First-principles data

Calculations on an O atom (bonded to 3 In and 1 Zn; 3.86 Å from the defect) at interstitial H (charge +1; as a hydroxyl; nearest metals Zn at 2.3 Å, In at 2.6 Å, In at 2.7 Å, In at 2.7 Å and In at 2.8 Å) in amorphous In-Zn oxide (In:Zn = 2:1) with HSE06 on r2SCAN geometries (remark: such values missed their lab check; a learned potential made the glass; the structure isn't a minimum in HSE06; the sign means little, as η is near 1) yield a C_Q(¹⁷O) of -1.25 MHz.